Simulation summary

r2SCAN+rVV10 run on individual iridium atom on otherwise adsorbate-free silicon (100) with rows of buckled dimers forming a p(2×2) structure, reacted surface configurations included (remark: this method missed its lab check; it reacts with the surface, and a lower structure may well be missing) finished: adatom binding energy E_b, free-atom reference (positive = bound) = 7.41 eV